Computed values

* Zr2V2B3 (C2/m), in the unit cell of Zr2V2C3: DFT (PBEsol) density of states within about 0.2 eV of the Fermi level 0.813 states/eV per atom
* Mo2Ga2C (P63/mmc), +1.6% uniaxial strain along [0001]: rSCAN density of states within about 0.2 eV of the Fermi level 0.390 states/eV per atom